formula; symmetry; functional; worst-axis ρ_0λ [×10⁻¹⁶ Ω m²]
tetragonal Ba-Rh-Sn compound BaRhSn; P4/nmm; r²SCAN; 25.0